Calculated properties

## a-Si₃N₄ slab carrying 4.3 F and 4.3 NH per nm² of surface, etch step (*N)SiF3 + HF(g) + NH3(g) → *NH + NH3(g) + SiF4(g) (HF breaking the last Si-N back bond, with NH3 as the proton's relay; once the site has reacted with 2 HF), scission of the 1.67 Å bond at the Si with starting bonds Si-F 1.57, 1.58, 1.58 Å and Si-N 1.67 Å, in-plane cell area 1.16 nm²
r2SCAN+rVV10 results
remark: its edge-sharing tetrahedra may be unusually reactive; one patch of a glass that a learned potential made; one site of one small amorphous model; the surface is metastable, as it has a lower form
product N-H bond length (new bond): 1.01 Å